Computed values

Calculations on an InP(110)/AlInAs2(100) [zincblende (110)] stack with r2SCAN+rVV10 with HSE06 band edges (remark: not checked against measurements) yield a valence band discontinuity ΔE_v (positive if higher in the film) of -0.28 eV and a conduction band discontinuity ΔE_c (positive if higher in the film) of -0.29 eV.